DFT results

a mean-field microkinetic model on rev-vdW-DF2 (worse than guessing on published processes) run on IrCp(CO)2/N2H4 thermal ALD process for Ir on Ir(211), doses: 10 Pa for 2 s then 100 Pa for 10 s, with 5 s purges (remark: this model missed its lab check; every site acts as a step edge in the model; the precursor already loosens a ligand as it lands; the model has no sink for the precursor's carbon, so any that stays limits growth; self-limited growth) finished: net Ir atom uptake per ALD cycle at 400 °C = 8.1 atoms/nm²